Computed values

compound & symmetry & functional & remark & ΔH_mix relative to Sc5SiTe5 (C2/m) and Y5SiTe5 (C2/m) [meV atom⁻¹] \\
\hline
Y2Sc3SiTe5 & C2/m, no. 12 & BEEF-vdW & doubtful: it includes the strain energy of another functional's geometry & 19.66 \\